| crystal | space group | functional | remark | E_form [eV/atom] |
|---|---|---|---|---|
| TiTa2C3 | I4/mmm | r2SCAN+rVV10 | doubtful: it includes the strain energy of another functional's geometry | -0.89 |